First-principles data

With HSE06 ΔSCF on r2SCAN+rVV10 geometries, we obtain for a C atom (bonded to 3 H and In; one of 3 alike) of intact adsorbed InMe3 on α-SiO2(0001) (quartz) with 9.7 geminal Si–OH groups per nm² (surface coverage 0.70 nm⁻²) (remark: its lab check passed, but had no case like this) a C 1s BE (vs. E_vac of the adsorbate-free surface, one-point calibration to experiment) of 288.65 eV.
Calculations on ion-pair production in the gas phase (e + HfFCl → HfCl⁺ + F⁻ + e) with CCSD(T)//ωB97X-D3(BJ) (remark: not checked against measurements; spin-contaminated) yield a thermochemical threshold at 0 K of 10.53 eV.
With LAK on r2SCAN geometries, we obtain for a Zn atom (bonded to 4 O and 1 H; to 4 O without the defect; 1.93 Å from the defect) at interstitial H (charge -1; as H on metal; nearest metals In at 1.8 Å, Zn at 1.9 Å, In at 2.5 Å, In at 2.8 Å and Zn at 2.8 Å) in amorphous In-Zn-O with In:Zn = 1:1 (remark: such values missed their lab check; a learned potential made the glass; usually not the lowest form at this charge) an electric quadrupole interaction constant C_Q(⁶⁷Zn) of 15.6 MHz.
With HSE06 + transition-state theory with a kT/h prefactor, we obtain for a Si dangling bond (backed by two Si and one O) near the interface of HfO2/SiO2 on Si(001) (0.5 Å into the Si from interface 4, the lower (001) face of Si against SiO2, total charge 0, reaction: Si-F → bare Si + F in a nearby bond) (remark: one path at one site in one model; the bonds that change differ from those named; not checked against measurements) a log10 of the forward rate per second (at 125 °C) of -22.0, a log10 of the forward rate per second (at 400 °C) of -7.5, a log10 of the reverse rate per second (at 125 °C) of 3.3 and a log10 of the reverse rate per second (at 400 °C) of 7.5.
Calculations on the reaction SiH3Cl(g) → SiH2Cl* + H* (dissociative adsorption) at neighbouring atoms of two dimers in one row (bare Si and bare Si) on clean Si(001)-2×1 (2.36 nm² cell) with HSE06-D3(BJ)//r2SCAN+rVV10 (remark: r2SCAN+rVV10 missed its lab check on barriers; the path was followed in a higher electronic state) yield an activation energy from the adsorbed state of 0.39 eV, a TS energy vs. separated reactants of -0.21 eV and a reverse activation energy of 2.11 eV.
With r2SCAN+rVV10, we obtain for a freestanding Hf0.5Zr0.5O2 membrane with (001) faces and 6 cation layers, derived from the monoclinic P21/c polymorph (Hf and Zr ordered on alternate planes, bare slab with its in-plane cell relaxed, areas taken before relaxation) (remark: not checked against measurements; the film left that phase as it relaxed, and what it became depends on the search; the k-mesh can miss a band edge) an E_vac − E_VBM averaged over both surfaces of 8.32 eV, an electron affinity χ (two-surface average) of 3.51 eV and a computed electronic band gap (counting any surface states) of 4.82 eV.
With HSE06 on r2SCAN+rVV10 geometries, we obtain for a brookite cell of 8 TiO2 units with tin on 6 of its titanium sites (one special quasirandom structure, stress-free) (remark: the same calculation in r2SCAN+rVV10 missed its lab check; these methods wrongly put other TiO2 phases below rutile; the brookite cell's phonons weren't tested) a total energy referenced to the rutile polymorph of 99.8 meV per formula unit.
Calculations on the aqueous equilibrium [Hf(C2O4)(OH)2(H2O)3] + C2H2O4 ⇌ [Hf(C2O4)2(H2O)4] + H2O (ligand, in any protonation state: oxalate) with ωB97M-V/C-PCM//B3LYP-D4 with no outer waters (remark: not checked against measurements, and ωB97M-V/SMD's mean absolute error on binding constants is 8.1 log units) yield a log K at 25 °C of 7.5.